Relaxed structures from a DFT study of the aqueous cleavage of the Si-O bond of Si(OH)3-OH by H2F3⁻; 3 further explicit waters

They can include metastable forms and fragments. Learned potentials proposed many of the starting structures.

An intermediate (3 F, 12 H, 7 O and 1 Si atoms, charge -1, singlet), relaxed in B3LYP-D4 in a continuum of water:
23
pbc="F F F"
O 0.335 -0.812 1.949
Si -1.067 -1.023 1.026
O -1.901 0.343 0.482
O -1.641 -2.565 0.709
O -0.11 -1.041 -0.465
F -2.015 -1.021 2.475
F 1.512 -2.766 -0.861
F -2.003 2.282 -3.317
O -0.968 2.29 -1.127
O 1.528 1.209 -1.119
O 2.585 0.547 1.276
H 0.163 -0.752 2.9
H -2.553 0.674 1.118
H 0.353 -0.211 -0.706
H 0.814 -2.027 -0.68
H -1.341 -2.933 -0.133
H -1.565 2.269 -2.401
H -1.369 1.589 -0.546
H -0.022 2.018 -1.193
H 2.04 1.02 -0.29
H 2.11 0.986 -1.861
H 1.797 0.006 1.541
H 3.319 -0.083 1.223

An intermediate (3 F, 12 H, 7 O and 1 Si atoms, charge -1, singlet), relaxed in B3LYP-D4 in a continuum of water:
23
pbc="F F F"
O 0.527 -0.627 0.287
Si 1.118 1.048 0.943
O 2.313 1.092 -0.193
O 1.306 0.235 2.388
O -0.396 1.658 0.542
F -0.169 -0.862 -2.157
F 1.625 2.533 1.608
F -2.452 -0.488 -2.373
O -1.54 -1.713 1.51
O -2.807 0.347 0.269
O 2.49 -0.629 -2.349
H -0.195 -1.075 0.826
H 2.376 0.395 -0.885
H 1.597 0.806 3.113
H -1.563 -1.586 2.471
H -0.502 2.597 0.751
H 1.524 -0.798 -2.43
H 0.238 -0.689 -0.674
H -2.147 -1.02 1.138
H -2.813 0.064 -0.668
H -1.974 0.869 0.353
H 2.882 -1.498 -2.172
H -1.434 -0.658 -2.3
